Q: What does DFT (PBEsol) give for InAlP2 (P-4m2)?
A: The hole effective mass (harmonic mean over directions) is 0.248 mₑ, the arithmetic mean of the Voigt and Reuss shear moduli is 37.98 GPa, the Young's modulus (Voigt–Reuss–Hill average) is 97.77 GPa, the C11 is 136.3 GPa and the C12 is 35.39 GPa.

Task: estimate the DFT (PBEsol) result for YScAlN3 (P3m1).
Answer: bulk modulus 203 GPa